Calculated properties

With HSE12, we obtain for BaMg$_4$SiSn$_2$ (P4/mmm) (constrained to the BaMg$_4$Ge$_2$Si lattice) a density of states within about 0.2 eV of the Fermi energy of 0.101 states/eV per atom.